orthorhombic Y3VO7 [C222_1, orthorhombic] / PBE+U / formation energy -3.5 eV per atom
cubic Ca2SnZrO6 [Fm-3m, cubic] / PBE / formation energy -2.6 eV per atom
tetragonal HfCuGe [I4/mmm, tetragonal] / PET-MAD-S 1.6 (machine-learned potential) / formation energy -0.6 eV per atom
orthorhombic CrVS4 [Cmmm, orthorhombic] / PET-OMat-S (machine-learned potential) / formation energy -0.6 eV per atom
trigonal Ru2Ni [P-3m1, trigonal] / r2SCAN / formation energy 0.2 eV per atom
SnSSe, sheet / MS2 / formation energy -0.4 eV per atom
orthorhombic MnFePt2 [Pmmm, orthorhombic] / PET-OMat-S (machine-learned potential) / formation energy -0.3 eV per atom
CdHgSeTe [Pmm2] / PET-OMAD-S (machine-learned potential) / formation energy -0.3 eV per atom